Crystal  Space group  Method  Result  observed
Tl3Mg3Sc2  P4/mmm  DFT-r2SCAN  mass density 7.04 g/cm³; energy relative to the most stable decomposition products 81 meV per atom; atomization energy per atom 2.59 eV atom⁻¹; electronic density of states at the Fermi level N(E_F) 0.52 per eV per atom  -
Sc3CsTe4  P6_3/mmc  r2SCAN+rVV10  mass density 5.40 g/cm³; energy relative to the most stable decomposition products 35 meV per atom; atomization energy per atom 4.32 eV atom⁻¹; electronic density of states at the Fermi level N(E_F) 0.52 per eV per atom  -
SnRhK  P4/nmm  DFT-r2SCAN  mass density 5.21 g/cm³; energy relative to the most stable decomposition products -57 meV per atom; atomization energy per atom 3.57 eV atom⁻¹; electronic density of states at the Fermi level N(E_F) 0.14 per eV per atom  -
Cd2BaO3  Pmmn  DFT-r2SCAN  mass density 7.07 g/cm³; energy relative to the most stable decomposition products 18 meV per atom; atomization energy per atom 3.89 eV atom⁻¹  -
chalcopyrite BeGeP2  -  DFT-r2SCAN  mass density 3.41 g/cm³; energy relative to the most stable decomposition products -41 meV per atom; atomization energy per atom 3.95 eV atom⁻¹  -
Te2O5  P2_1  DFT-r2SCAN  mass density 5.58 g/cm³; energy relative to the most stable decomposition products -7 meV per atom; atomization energy per atom 3.68 eV atom⁻¹  density = 5.69 g/cm³
AgY4Te  P2_1/m  r2SCAN+rVV10  mass density 5.92 g/cm³; energy relative to the most stable decomposition products 35 meV per atom; atomization energy per atom 4.45 eV atom⁻¹; electronic density of states at the Fermi level N(E_F) 0.60 per eV per atom  -
MgLa2Sb2  I4/mmm  DFT-r2SCAN  mass density 5.79 g/cm³; energy relative to the most stable decomposition products 59 meV per atom; atomization energy per atom 4.10 eV atom⁻¹; electronic density of states at the Fermi level N(E_F) 0.44 per eV per atom  -
Mo8VZr7O32  C2  r2SCAN+U  mass density 6.50 g/cm³; energy relative to the most stable decomposition products 62 meV per atom  -
Fe4SmLa3O12  Pm  r2SCAN+U  mass density 6.74 g/cm³; energy relative to the most stable decomposition products 5 meV per atom  -
rock salt YAs  Fm-3m  r2SCAN+rVV10  mass density 5.56 g/cm³; energy relative to the most stable decomposition products -294 meV per atom; atomization energy per atom 5.53 eV atom⁻¹; electronic density of states at the Fermi level N(E_F) 0.08 per eV per atom  density = 5.59 g/cm³ (298 K), cohesive energy = 1043 kJ/mol (heats of formation)
ZnCu3Mg2  P6_3/mmc  DFT-r2SCAN  mass density 5.86 g/cm³; energy relative to the most stable decomposition products -3 meV per atom; atomization energy per atom 2.94 eV atom⁻¹; electronic density of states at the Fermi level N(E_F) 0.34 per eV per atom  -
HSiAsO3  Pnma  r2SCAN+D4  mass density 3.01 g/cm³; energy relative to the most stable decomposition products 345 meV per atom  -
NiTm6Te2  P-62m  DFT-r2SCAN  mass density 9.76 g/cm³; energy relative to the most stable decomposition products 31 meV per atom; electronic density of states at the Fermi level N(E_F) 0.85 per eV per atom  -
Sn2Cu2Ca  P4/nmm  DFT-r2SCAN  mass density 6.41 g/cm³; energy relative to the most stable decomposition products 33 meV per atom; atomization energy per atom 3.59 eV atom⁻¹; electronic density of states at the Fermi level N(E_F) 0.35 per eV per atom  -
ordered SrSe0.25S0.75  C2/m  r2SCAN+rVV10  mass density 3.90 g/cm³; energy relative to the most stable decomposition products 5 meV per atom; atomization energy per atom 4.92 eV atom⁻¹  -
HfLi2Se3  C2/m  r2SCAN+rVV10  mass density 5.89 g/cm³; energy relative to the most stable decomposition products -44 meV per atom; atomization energy per atom 4.53 eV atom⁻¹  -
SnGaCa2N  P2_1/m  DFT-r2SCAN  mass density 4.37 g/cm³; energy relative to the most stable decomposition products 80 meV per atom; atomization energy per atom 3.74 eV atom⁻¹; electronic density of states at the Fermi level N(E_F) 0.21 per eV per atom  -
Co2Ni4Cu  R-3m  DFT-r2SCAN  mass density 9.23 g/cm³; energy relative to the most stable decomposition products 31 meV per atom; atomization energy per atom 4.55 eV atom⁻¹; electronic density of states at the Fermi level N(E_F) 0.91 per eV per atom  -
K2TeOF4  Cmcm  r2SCAN+rVV10  mass density 3.68 g/cm³; energy relative to the most stable decomposition products 10 meV per atom; atomization energy per atom 3.83 eV atom⁻¹  -
CdCu2SiS4  Pmn2_1  r2SCAN+rVV10  mass density 4.35 g/cm³; energy relative to the most stable decomposition products -16 meV per atom; atomization energy per atom 3.98 eV atom⁻¹  density = 4.258 g/cm³ (wurtz-stannite, 300 K, X-ray)
YGe3  Pmma  DFT-r2SCAN  mass density 6.13 g/cm³; energy relative to the most stable decomposition products 244 meV per atom; atomization energy per atom 4.21 eV atom⁻¹; electronic density of states at the Fermi level N(E_F) 0.32 per eV per atom  -
Zr15MnO32  P1  PBE0  mass density 6.04 g/cm³; energy relative to the most stable decomposition products 49 meV per atom  -
W13Ti3  Amm2  DFT-r2SCAN  mass density 16.61 g/cm³; energy relative to the most stable decomposition products 29 meV per atom; atomization energy per atom 7.41 eV atom⁻¹; electronic density of states at the Fermi level N(E_F) 0.56 per eV per atom  -